First-principles data

| Compound | Symmetry | System | Functional | WF [eV] |
|---|---|---|---|---|
| YAlSi | P63/mmc | (10-14) surface | r²SCAN | 4.17 |
| Ni3In2S2 | R-3m | (0001) surface, no spin | r²SCAN | 4.75 |
| MgNi | Pm-3m | (111) surface | r²SCAN | 3.97 |
| (101̄1) Cr₃N surface | P6₃22 | non-spin-polarized | PBEsol | 4.13 |
| (312) Nb₁₂SnGe₃ surface | Fm3̄ | - | r²SCAN | 3.85 |
| La2NiIr3 | R-3m | (0001) surface, no spin | r²SCAN | 2.61 |
| (311) VWTc₂ surface | Fm3̄m | - | r²SCAN | 3.99 |
| (110) SrCu₄Zn₂ surface | Pnma | - | r²SCAN | 3.26 |
| Pd5GaAs | P4/mmm | (100) surface | r²SCAN | 4.57 |
| (103) Ba₂BiF₂ surface | I4/mmm | - | r2SCAN+rVV10 | 3.12 |
| (112) Pd₅Ag₃Au₄ surface | P4̄m2 | - | r²SCAN | 4.96 |
| (110) NbW₃ surface | Fm3̄m | - | r²SCAN | 4.69 |